First-principles data

Formula  Symmetry  Case  Functional  Remark  Result
Zn5Cu4  I4/mmm  on the lattice of Au5Cu4  hybrid DFT (HSE06)  doubtful: it relaxed to a cell whose proportions differ from the given one's by over 8%  D(E) averaged from about 0.2 eV below to about 0.2 eV above E_F 0.228 states/eV per atom
trigonal Al8BaCa3  P3m1, trigonal  -  rev-vdW-DF2  -  D(E) averaged from about 0.4 eV below to about 0.4 eV above E_F 0.469 states/eV per atom
tetragonal Bi4CdPb2Zn  I-4, tetragonal  -  hybrid DFT (HSE06)  -  calculated band gap 0.00 eV
AuAgCu2  P4/mmm  -  DFT-PBEsol  -  bulk modulus B 156 GPa
monoclinic AlGaO8P2  Cm, monoclinic  same cell size and shape as AlGaV2O8  DD-r²SCANH+SOC  -  calculated band gap 4.81 eV
triclinic Ag2AlGaS6Zn2  P1, triclinic  -  DFT-PBEsol  -  conduction-band effective mass 0.17 m_e
YSc2GaN4  Pm  -  DFT (r2SCAN)  without LO-TO splitting  highest Γ-point phonon frequency 666 cm-1
Ti2GeN  R-3m  -  rVV10  -  ΔH_f -1.10 eV per atom